Calculated properties

Calculations on Hf6VAs2 (P-62m) with HISS yield a computed energy gap of 0.00 eV.
With DFT (LDA), we obtain for a neutral In vacancy (next to 1 Ag, 6 In and 5 Ni) in Ni5AgIn9 (P31m) (30-atom cell) a DOS near EF (about ±0.4 eV) of 0.370 states/eV per atom.
Calculations on the point defect Sn(Ga) (site 2 of 3) in InGa5Sb6 (P2) (substituted fraction x = 1/10) with MACE-MPA-0 (machine-learned potential) yield a ΔE_sub of 0.49 eV.
With DFT (LDA), we obtain for AuCuIn (I4mm) a DOS near EF (about ±0.4 eV) of 0.301 states/eV per atom.
With DFT (r2SCAN), we obtain for the Nb5WMo4(101) surface (P4/mmm) (film 9.4 angstroms in thickness) a computed energy gap of 0.00 eV.
Calculations on the ScAl2Si(100) surface (I-4m2) (film 3.9 angstroms in thickness) with hybrid DFT (HSE06) yield a computed energy gap of 0.00 eV.
Calculations on the Rh5Ni4(101) surface (I4/mmm) (film 6.6 angstroms in thickness) with DFT (r2SCAN) yield a DOS near EF (about ±0.2 eV) of 1.325 states/eV per atom, a spin polarisation of the electronic states near the Fermi level of -32.08 % and a maximum local spin moment of 1.002 μ_B.
With DFT (r2SCAN), we obtain for the NaVF4(001) surface (P21/c) (film 11.0 angstroms in thickness) a CBM depth below vacuum of 4.31 eV.
Calculations on the point defect Sn(In) (site 1 of 8) in In4P3Sb (P1) (substituted fraction x = 1/16) with r2SCAN+rVV10 (remark: doubtful: it includes the strain energy of another functional's geometry) yield a ΔE_sub of 1.16 eV.
With DFT-PBEsol, we obtain for the WCr(001) surface (Imma) (film 8.5 angstroms in thickness) an electron work function of 4.90 eV.
With DFT (r2SCAN), we obtain for a neutral B interstitial in BaBAsO5 (P3121) (24-atom cell) a total spin moment per cell of 1 μ_B and a maximum local spin moment of 0.157 μ_B.
With r2SCAN+rVV10, we obtain for TiPd7 (C2/m) a DOS near EF (about ±0.4 eV) of 0.807 states/eV per atom.